According to PET-OMat-S (machine-learned potential), tetragonal MgTiZn₆ (P4/mmm) has a bulk modulus of 75 GPa.
At the SG4 level, rhombohedral KTlI₂ (R3m) shows a bulk modulus of 13 GPa.
At the r2SCAN level, orthorhombic ZrB (Cmcm) shows a bulk modulus of 173 GPa.
According to PET-MAD-S 1.6 (machine-learned potential), tetragonal ScZrSi₂As₂ (P4mm) has a bulk modulus of 97 GPa.
According to r2SCAN, Zr3C2N (P-3m1) has a bulk modulus of 240 GPa.
According to PBEsol, AgCuSn (Imm2) has a bulk modulus of 98 GPa.
At the PET-MAD-S 1.6 (machine-learned potential) level, monoclinic Ba₃Be₂As₄ (C2/m) shows a bulk modulus of 41 GPa.
At the PBEsol level, In2HfN3 (P-3m1) (remark: doubtful: two programs disagree under PBEsol) shows a bulk modulus of 109 GPa.
At the MACE-MPA-0 (machine-learned potential) level, tetragonal Li₂MgCdAs₂ (P4̄m2) shows a bulk modulus of 54 GPa.
According to PBEsol, AgCu2VSe4 (P-42m) has a bulk modulus of 35 GPa.
According to MACE-MPA-0+D3(BJ) (machine-learned potential), Ba2GaO3Br (P4/nmm) has a bulk modulus of 44 GPa.
According to PET-OMat-S (machine-learned potential), cubic CuNiP (F4̄3m) has a bulk modulus of 148 GPa.
At the PET-OMat-S (machine-learned potential) level, hexagonal Na₂Be₂PAs (P6̄m2) shows a bulk modulus of 48 GPa.
At the PET-OMat-S (machine-learned potential) level, AlIn3S4 (Pm-3m) shows a bulk modulus of 57 GPa.
According to PET-OMat-S (machine-learned potential), rhombohedral YLuO₃ (R32) has a bulk modulus of 146 GPa.
At the SevenNet-l3i5 (machine-learned potential) level, orthorhombic Mg₃HgTe₄ (Cmmm) shows a bulk modulus of 47 GPa.